Within PET-MAD-S 1.6 (machine-learned potential), a (112̄0)-oriented ordered CdSe₀.₂₅Te₀.₇₅ surface (R3m) (thickness t = 4.6 Å) is found to have a surface energy of 0.24 J/m2. a (112̄0)-oriented KCaCO₃F surface (P6̄m2) (thickness t = 5.2 Å) was studied in DFT (r2SCAN) (remark: doubtful: it includes the strain energy of another functional's geometry), where its surface energy equals 0.52 J/m2. The (11-20) surface of CdNiSe2 (R3m) (6.1 Å film) was studied in DFT (r2SCAN) (remark: doubtful: it includes the strain energy of another functional's geometry), where its surface energy equals 0.41 J/m2. Within DFT (PBEsol), a (110)-oriented WGeSi surface (P4/mmm) (thickness t = 4.6 Å) is found to have a surface energy of 2.07 J/m2. Within SevenNet-0+D3(BJ) (machine-learned potential), a (112̄0)-oriented anti-CdCl2-type cesium monoxide surface (thickness t = 10.3 Å) is found to have a surface energy of 0.32 J/m2. Within rSCAN, a (110)-oriented niobium monophosphide surface (I4₁md) (thickness t = 8.2 Å) (remark: doubtful: it includes the strain energy of another functional's geometry) is found to have a surface energy of 2.27 J/m2. Within DFT (r2SCAN), a (112̄0)-oriented GaAl₂As₂P surface (P3m1) (thickness t = 7.9 Å) is found to have a surface energy of 0.84 J/m2. a (001)-oriented dicopper antimonide surface (P4/nmm) (thickness t = 18.5 Å) was studied in DFT (PBE), where its surface energy equals 0.41 J/m2.